B2GP-PLYP-D3(BJ)//ωB97X-D3(BJ) gives the gas-phase dissociative ionization e⁻ + RhMe(CO) → Rh(CO)⁺ + CH3 + 2 e⁻ (remark: not checked against measurements) a 0 K thermochemical threshold energy of 10.32 eV.
r2SCAN+rVV10 gives the reaction SiMe3(NMe2) → SiMe3* + NMe2* (SiMe3(NMe2) = (dimethylamino)trimethylsilane) on hydroxylated monoclinic ZrO2(-111) facet bearing 4.5 bridging OH groups per square nanometer (1.33 nm² of surface per supercell) (remark: not checked against measurements) an adsorbed-product state energy with respect to the isolated reactants (with annealing of the surface) of -0.87 eV.
r2SCAN predicts that an O atom (bonded to 1 In and 4 Zn at 1.99 to 2.44 Å) in amorphous ternary oxide containing indium and zinc in a mole ratio of 1 to 3 (melt-quench model no. 4, without defects) (remark: such values missed their lab check; a learned potential made the glass) has an oxygen-17 quadrupolar coupling C_Q of 2.74 MHz and an asymmetry parameter of the nuclear quadrupole interaction of 0.31.
ωB97M-V//ωB97X-D3(BJ) predicts that gaseous TiCpF (name: (cyclopentadienyl)fluorotitanium) has a cation energy change on optimisation from the neutral molecule's geometry of -0.16 eV.
a collision-limit estimate on PBE0-D3(BJ) predicts that the gas-phase reaction Bi(NH2)3 → Bi(NH2)2 + NH2 (remark: not checked against measurements) has a common logarithm of an upper bound on the high-pressure-limit rate constant in s⁻¹ at 200 °C of -7.7, a common logarithm of an upper bound on the high-pressure-limit rate constant in s⁻¹ at 300 °C of -3.2 and a common logarithm of an upper bound on the high-pressure-limit rate constant in s⁻¹ at 400 °C of 0.0.
HSE06 on r2SCAN geometries predicts that an In atom (neighbours O at 2.07, 2.09, 2.11, 2.18 and 2.25 Å; nearest metal Ga at 3.08 Å; 4.05 Å from the defect) at an O vacancy (charge +1; the missing O was bonded to 1 In and 3 Ga; nearest metals In at 2.0 Å, Ga at 2.1 Å, Ga at 2.2 Å, Ga at 2.4 Å and Ga at 3.1 Å) in amorphous ternary oxide containing indium and gallium in a mole ratio of 1 to 2 (remark: a learned potential made the glass; this form is never the stable one in HSE06) has a s contribution to the local spin moment in the PAW sphere of 0.002 electrons, a p-projected spin density integrated over the atomic PAW sphere of 0.000 electrons and a d-orbital spin population in the atom's PAW sphere of 0.000 electrons.
HSE06 predicts that the Si vacancy adjacent to an O dopant on a C site in 3C-silicon carbide in F-43m, cubic (3C polytype, charge 0, spin 1, about C3v symmetry, nucleus: Si with 4 C at 1.83 to 1.91 Å, 1.83 Å from the atom with the most spin, mean of 6 alike) (remark: the isotropic part lacks core polarization) has a ²⁹Si isotropic hyperfine coupling constant of 11.1 MHz and a ²⁹Si anisotropic HFCC A_aniso (A∥ = A_iso + 2A_aniso) of -0.50 MHz.
PBEsol predicts that anatase-type TiO2 with 1 Mg on the Ti sublattice and 1 Mg in interstitial positions per 16 formula units (lowest-energy configuration found, zero stress, space group Pmm2) (remark: not checked against measurements) has a lowest zone-centre optical mode frequency (49-atom cell, LO–TO splitting neglected) of 44 cm-1 and a highest optical phonon frequency at q = 0 (49-atom cell, no non-analytical correction) of 820 cm-1.
HSE06 on r2SCAN geometries predicts that Ti_i migration in cubic ZrN (zirconium mononitride) in Fm-3m, cubic (remark: not checked against measurements; a hybrid on so coarse a k-mesh is unreliable in a metal) has an E_m (3D) of 0.63 eV.
rev-vdW-DF2 predicts that the reaction RhH(PF3)4(g) → 1/3 Rh2P(s) + 1/3 Rh(s) + 11/3 PF3(g) + HF(g) (remark: this method missed its lab check, putting depositions too far uphill) has a ΔE_el for the reaction of 1.56 eV, a reaction free energy at 200 °C with each gas at 1 bar of -1.29 eV, a reaction free energy at 300 °C with each gas at 1 bar of -1.85 eV and a reaction free energy at 400 °C with each gas at 1 bar of -2.39 eV.
r2SCAN gives a freestanding 0.4 nm thick membrane with (110) surface orientation, made of cubic Rh (rhodium metal) in Fm-3m, cubic (3-layer slab) (remark: magnetic here, unlike the bulk, perhaps spuriously) a relaxed interlayer distance between layers 1 and 2 from the top of 1.226 Å and a relaxed interlayer distance between layers 2 and 3 from the top of 1.226 Å.
CCSD(T)//ωB97X-D3(BJ) gives the reaction NO3(g) + e⁻ → NO2⁺(g) + O⁻(g) + e⁻ (parent molecule: the neutral radical of the nitrato ligand) (remark: not checked against measurements) a 0 K thermochemical threshold energy of 10.11 eV.
PBEsol gives C54 TiGe2 in Fddd (r2SCAN structure, axes a < b < c) a ρ₀λ product along a (constant mean free path approximation) of 12.7 ×10⁻¹⁶ Ω m², a b-axis ρ₀λ figure of merit in the constant-mean-free-path approximation of 14.6 ×10⁻¹⁶ Ω m², a c-axis ρ₀λ figure of merit in the constant-mean-free-path approximation of 15.4 ×10⁻¹⁶ Ω m² and a ρλ product (constant mean free path, from the direction-averaged conductivity) of 14.1 ×10⁻¹⁶ Ω m².
r2SCAN+rVV10//rev-vdW-DF2 gives the reaction Ir(acac)(CO)2(g) + 9/2 CH3OH(g) → Ir(s) + 4 CH3CHO(g) + 7/2 HCHO(g) + H2O(g) (acac: acetylacetonate) (remark: this method missed its lab check, putting depositions too far uphill) a ΔE_el for the reaction of 3.86 eV, a reaction free energy at 200 °C with each gas at 1 bar of 1.02 eV, a reaction free energy at 300 °C with each gas at 1 bar of 0.54 eV and a reaction free energy at 400 °C with each gas at 1 bar of 0.07 eV.
harmonic transition-state theory on optB88-vdW//rev-vdW-DF2 gives the surface step NH3* + F* → NH2* + HF* on the (111) face of copper (remark: the same calculation in rev-vdW-DF2 missed its lab check on barriers) a log10 k_fwd (s⁻¹ per site, unit coverages) at 200 °C of 5.3, a log10 k_fwd (s⁻¹ per site, unit coverages) at 300 °C of 6.4, a log10 k_fwd (s⁻¹ per site, unit coverages) at 400 °C of 7.3 and a log10 of the reverse reaction rate per site in s⁻¹ at unit coverages and 300 °C of 12.1.
binary-encounter-Bethe (BEB) theory on Hartree-Fock orbitals with an ωB97M-V threshold predicts that gaseous PH2(NEt2) (name: (diethylamino)phosphine) (remark: not checked against measurements) has a Maxwell-averaged electron ionisation rate coefficient ⟨σv⟩ at T_e = 2 eV of 5.5e-16 m³/s, a Maxwell-averaged electron ionisation rate coefficient ⟨σv⟩ at T_e = 3 eV of 3.8e-15 m³/s, a Maxwell-averaged electron ionisation rate coefficient ⟨σv⟩ at T_e = 5 eV of 2.3e-14 m³/s and a Maxwell-averaged electron ionisation rate coefficient ⟨σv⟩ at T_e = 10 eV of 1.2e-13 m³/s.
rev-vdW-DF2 gives an H-stacked MoSe2-on-WSe2 bilayer in AbA BaB registry (stacking listed bottom to top, anions in uppercase, strained to a common in-plane lattice constant, symmetric dual-gate doping, electronic temperature 300 K, fixed atomic positions) (remark: not checked against measurements) a proportion of carriers residing in layer 1 from the bottom for a total sheet electron density of 0.3×10¹³ cm⁻² of 0.28, a proportion of carriers residing in layer 2 from the bottom for a total sheet electron density of 0.3×10¹³ cm⁻² of 0.72, a proportion of carriers residing in layer 1 from the bottom for a total sheet electron density of 1×10¹³ cm⁻² of 0.29, a proportion of carriers residing in layer 2 from the bottom for a total sheet electron density of 1×10¹³ cm⁻² of 0.71, a proportion of carriers residing in layer 1 from the bottom for a total sheet electron density of 3×10¹³ cm⁻² of 0.32 and a proportion of carriers residing in layer 2 from the bottom for a total sheet electron density of 3×10¹³ cm⁻² of 0.68.
r2SCAN gives Co-vacancy-assisted migration of Co-site Mo in fluorite-type cobalt disilicide (path: the lowest for long-range travel) (remark: not checked against measurements) a ΔP_min, lowest principal value of the transition-state elastic dipole tensor less the orientational average of the ground-state one (P > 0 for expansion) of -0.4 eV, a middle principal value of the elastic dipole difference between the transition state and the orientational average of the ground state, positive for expansion of 7.7 eV and a max. principal value of the migration dipole tensor, transition state minus orientational average of the ground state (> 0 for expansion) of 14.8 eV.
PBEsol (partly with r2SCAN force constants) + T-matrix and Boltzmann transport gives interstitial Fe in zinc-blende GeSi in F-43m, cubic (ordered configuration, charge state 0, spin S = 2/2, n_def = 1 × 10²⁰ cm⁻³) (remark: the same calculation in r2SCAN missed its lab check; leaves out scattering by the defect's spin or reorientation; from a small supercell, whose images affect the defect strongly; the real, disordered material conducts heat much less well) an average phonon-defect relaxation rate 1/τ at 0.5 THz, force-constant change only of 0.0023 ns⁻¹, an average phonon-defect relaxation rate 1/τ at 1 THz, force-constant change only of 0.041 ns⁻¹, an average phonon-defect relaxation rate 1/τ at 1.5 THz, force-constant change only of 0.34 ns⁻¹, an average phonon-defect relaxation rate 1/τ at 2 THz, force-constant change only of 5.3 ns⁻¹, an average phonon-defect relaxation rate 1/τ at 3 THz, force-constant change only of 36 ns⁻¹ and an average phonon-defect relaxation rate 1/τ at 4 THz, force-constant change only of 32 ns⁻¹.
r2SCAN with semicore states predicts that a Zn atom (bonded to 4 O at 1.91 to 2.08 Å) in non-crystalline In–Ga–Zn oxide with [In]:[Ga]:[Zn] = 1:1:2 (melt-quench model no. 4, without defects) (remark: such values missed their lab check; a learned potential made the glass; the sign means little, as η is near 1) has a ⁶⁷Zn C_Q of -26.1 MHz.
a collision-limit estimate on CCSD(T)//PBE0-D3(BJ) gives the gas-phase reaction GaMe2(NHtBu) → GaMe2 + NHtBu (remark: not checked against measurements) a common logarithm of an upper bound on the high-pressure-limit rate constant in s⁻¹ at 200 °C of -21.1, a common logarithm of an upper bound on the high-pressure-limit rate constant in s⁻¹ at 300 °C of -13.9 and a common logarithm of an upper bound on the high-pressure-limit rate constant in s⁻¹ at 400 °C of -8.9.
ωB97M-V//ωB97X-D3(BJ) gives the gas-phase dissociative ionization e⁻ + C2HF3 → CHF=CF + F⁺ + 2 e⁻ (parent molecule: trifluoroethylene) a 0 K thermochemical threshold energy of 22.97 eV.
HSE06 on r2SCAN geometries gives a Zn atom (neighbours O at 1.88, 1.95 and 1.97 Å; nearest metal Ga at 2.98 Å; 1.95 Å from the defect) at an O vacancy (charge +1; the missing O was bonded to 2 In and 1 Zn; nearest metals Zn at 1.9 Å, In at 2.2 Å, In at 2.5 Å, Zn at 2.8 Å and Zn at 3.1 Å) in amorphous InGaZnO4 quenched at 270 K/ps (remark: not checked against measurements; a learned potential made the glass; the isotropic part lacks core polarization; this form is never the stable one in HSE06) an a_iso(⁶⁷Zn) of 121 MHz, a zinc-67 principal hyperfine parameter A of smallest magnitude of 115 MHz, a principal ⁶⁷Zn HFCC (middle in magnitude) of 115 MHz and a ⁶⁷Zn hyperfine principal value (largest in magnitude) of 134 MHz.
PBEsol gives zinc blende GaN with Sr on 8.33% of the cation sites and Zr on 8.33% of the cation sites (stress-free, one quasi-random Ga40Sr4Zr4N48 cell) (remark: not checked against measurements) a lattice constant a of 4.614 Å.